gas-phase formation of HfH3I and SiH3I from HfH2I2 and SiH4 via ligand exchange | collision-limit rate theory on CCSD(T)//ωB97X-D3(BJ) (remark: not checked against measurements; no saddle was found, and the real rate may be far lower; a second search found a slower path, over a saddle) | log10 of an upper bound on the rate constant in cm³ molecule⁻¹ s⁻¹ (100 °C, high-pressure limit) -27.8 | log10 of an upper bound on the rate constant in cm³ molecule⁻¹ s⁻¹ (200 °C, high-pressure limit) -23.7 | log10 of an upper bound on the rate constant in cm³ molecule⁻¹ s⁻¹ (300 °C, high-pressure limit) -21.0 | log10 of an upper bound on the rate constant in cm³ molecule⁻¹ s⁻¹ (400 °C, high-pressure limit) -19.1
protonolysis reaction Hf(OH)2F2(g) + H2O(g) → Hf(OH)3F(g) + HF(g) | collision-limit rate theory on ωB97M-V//ωB97X-D3(BJ) (remark: this method missed its lab check on rates; no saddle was found, and the real rate may be far lower) | log10 of an upper bound on the rate constant in cm³ molecule⁻¹ s⁻¹ (100 °C, high-pressure limit) -16.2 | log10 of an upper bound on the rate constant in cm³ molecule⁻¹ s⁻¹ (200 °C, high-pressure limit) -14.6 | log10 of an upper bound on the rate constant in cm³ molecule⁻¹ s⁻¹ (300 °C, high-pressure limit) -13.6 | log10 of an upper bound on the rate constant in cm³ molecule⁻¹ s⁻¹ (400 °C, high-pressure limit) -12.8
gas-phase formation of Hf(CH3)Cl3 and Ga(CH3)2Cl from HfCl4 and Ga(CH3)3 via ligand exchange | collision-limit rate theory on ωB97M-V//ωB97X-D3(BJ) (remark: not checked against measurements; no saddle was found, and the real rate may be far lower) | log10 of an upper bound on the rate constant in cm³ molecule⁻¹ s⁻¹ (100 °C, high-pressure limit) -13.3 | log10 of an upper bound on the rate constant in cm³ molecule⁻¹ s⁻¹ (200 °C, high-pressure limit) -12.2 | log10 of an upper bound on the rate constant in cm³ molecule⁻¹ s⁻¹ (300 °C, high-pressure limit) -11.5 | log10 of an upper bound on the rate constant in cm³ molecule⁻¹ s⁻¹ (400 °C, high-pressure limit) -11.0
gas-phase formation of WH3Br2 and BH2Br from WH2Br3 and BH3 via ligand exchange | collision-limit rate theory on PBE0-D3(BJ)//ωB97X-D3(BJ) (remark: not checked against measurements; no saddle was found, and the real rate may be far lower; strong spin-orbit coupling is left out) | log10 of an upper bound on the rate constant in cm³ molecule⁻¹ s⁻¹ (100 °C, high-pressure limit) -12.6 | log10 of an upper bound on the rate constant in cm³ molecule⁻¹ s⁻¹ (200 °C, high-pressure limit) -11.7 | log10 of an upper bound on the rate constant in cm³ molecule⁻¹ s⁻¹ (300 °C, high-pressure limit) -11.1 | log10 of an upper bound on the rate constant in cm³ molecule⁻¹ s⁻¹ (400 °C, high-pressure limit) -10.7